DFT results

Within AM05, SrLiAuGeS₂Se₂ [P1] (remark: doubtful: the cell and its end members may not have kept one structure) is found to have an E_mix (ref. SrLi₂GeS₂Se₂ and SrAu₂GeS₂Se₂, both C2) of 18.78 meV atom⁻¹.